1. W2NbFeLi4O12 (space group P1): DFT-r2SCAN density 5.97 g/cm³, energy above competing phases 32 meV/atom, cohesive energy 5.76 eV/atom
2. Th-Ni-Sn compound ThNiSn (space group F-43m): DFT-r2SCAN density 9.63 g/cm³, energy above competing phases -107 meV/atom, cohesive energy 5.35 eV/atom
3. Sc-Nb-Ru compound ScNbRu2 (space group Fm-3m): r²SCAN+rVV10 density 8.95 g/cm³, energy above competing phases -47 meV/atom, cohesive energy 6.68 eV/atom, states at Fermi level 0.13 per eV per atom
4. BiCoO5As (space group P-1): r²SCAN+rVV10 density 6.74 g/cm³, energy above competing phases 46 meV/atom, cohesive energy 4.51 eV/atom
5. KBiS2 (space group R-3m): DFT-r2SCAN density 4.76 g/cm³, energy above competing phases -69 meV/atom, cohesive energy 3.18 eV/atom
6. Nb2Cr3Fe3Li4O16 (space group Cm): r²SCAN+U density 4.57 g/cm³, energy above competing phases 28 meV/atom
7. Ta-Nb-Rh compound Ta4NbRh (space group Cmmm): DFT-r2SCAN density 14.86 g/cm³, energy above competing phases 9 meV/atom, cohesive energy 7.53 eV/atom, states at Fermi level 0.53 per eV per atom
8. NaCl-type mercury selenide, spin-restricted: r²SCAN+rVV10 density 10.02 g/cm³, cohesive energy 1.86 eV/atom, states at Fermi level 0.57 per eV per atom; vs experiment: HgSe (F-43m): cohesive energy = 80 kcal/mol; HgSe (tiemannite, F-43m): density = 8.266 g/cm³